Computed values

Pd₇Se₄ in P2₁2₁2, (101) surface / r²SCAN (remark: on (101), next to Pd) / r2SCAN final-state (FS) energy of CH₄ split into neighbouring adsorbates: 0.65 eV
Ba2Mg2Bi3 in C2/m, (100) surface / r²SCAN (remark: on (100), C next to Ba, H to Ba, Bi and Mg) / r2SCAN final-state (FS) energy of CH₄ split into neighbouring adsorbates: 1.08 eV
Ca6SnO8 in Fm-3m, (211) surface / r²SCAN (remark: on (211), C next to Ca, H to O) / r2SCAN final-state (FS) energy of CH₄ split into neighbouring adsorbates: -0.36 eV
Al₈ZnPt₄Ni₆Ti in P6̄m2, (0001) surface / r²SCAN (remark: on the Ni side of (0001), next to Al and Ni) / r2SCAN final-state (FS) energy of CH₄ split into neighbouring adsorbates: 0.67 eV
GaNbSb in P4/nmm, (001) surface / r²SCAN (remark: on (001), C next to Sb, H to Nb) / r2SCAN final-state (FS) energy of CH₄ split into neighbouring adsorbates: 0.74 eV
AgCu₄Sc in F4̄3m, (111) surface / r²SCAN (remark: on the Cu side of (111), next to Cu) / r2SCAN final-state (FS) energy of CH₄ split into neighbouring adsorbates: 0.51 eV
Hf₅Ba₃O₁₃ in Pmma, (001) surface / r²SCAN (remark: on (001), C next to Hf, H to O) / r2SCAN final-state (FS) energy of CH₄ split into neighbouring adsorbates: 0.95 eV
ThCa₂B₆C₆ in Pbam, (001) surface / r²SCAN (remark: on (001), C next to Th, H to Ca and Th) / r2SCAN final-state (FS) energy of CH₄ split into neighbouring adsorbates: -1.39 eV